Simulation summary

With optB86b-vdW, we obtain for an antiparallel bilayer of Bi2SeTe2 midway between AbCaB CbAcB and AbCaB AcBaC stacking (sites lettered from the bottom, anions in capitals) (remark: not checked against measurements; sensitive to the choice of valence shells) an energy relative to AbCaB CbAcB stacking of 30.94 meV per unit cell and an interlayer spacing between the facing atomic planes of 3.159 Å.